Computed values

Fe5Ge3 (space group Im-3m, #229) / DFT-PBEsol / mean density of states in a window of roughly ±0.4 eV centred on E_F: 0.766 states/eV per atom / degree of spin polarisation around E_F: 23.29 % / maximum site-projected spin moment: 2.528 μ_B / MAE (positive for easy axis): 0.000 meV/atom / MAE density (easy axis if positive): 0.000 MJ/m³ / orbital moment of the most magnetic element: -0.001 μ_B [measured: Fe5Ge3 (B8_2, P63/mmc): ordered moment 2.4 μB (for Fe, 0 K, 2c site); Fe5Ge3 (hexagonal, P63/mmc): magnetic anisotropy constant -0.5 MJ/m³ (298 K, K1)]
Bi4Se2S (space group R-3m) / DFT (r2SCAN) / mean density of states in a window of roughly ±0.4 eV centred on E_F: 0.133 states/eV per atom